Computed values

Task: estimate the rev-vdW-DF2//r2SCAN+rVV10 result for the reaction O-Zr(C5H5)(NMe2)2* + H → O-Zr(C5H5)(NMe2)* + HNMe2 (ligand's removal by a hydrogen atom; following O-H* + ZrCp(NMe2)3 → O-Zr(C5H5)(NMe2)2* + HNMe2; the grafted Zr is bonded to one O of the surface) on α-cristobalite SiO₂(101) with 4.9 single Si-OH groups per nm² (periodic surface cell, 1.63 nm²) (remark: not checked against measurements; the surface has already gained unpaired spins).
Answer: E_ads of the unreacted molecule (negative = bound) -0.65 eV

Q: What does rev-vdW-DF2//r2SCAN+rVV10 give for the reaction SiH3Cl(g) → SiH3* + Cl* (dissociative adsorption) at two top atoms that surface each other across a trough (bare Si and bare Si) on Si(110) surface with its remaining dangling bonds terminated by H (periodic surface cell, 1.25 nm²) (remark: not checked against measurements)?
A: The E_ads of the unreacted molecule (negative = bound) is -0.25 eV and the energy change on going from the separated reactants to the product is -2.35 eV.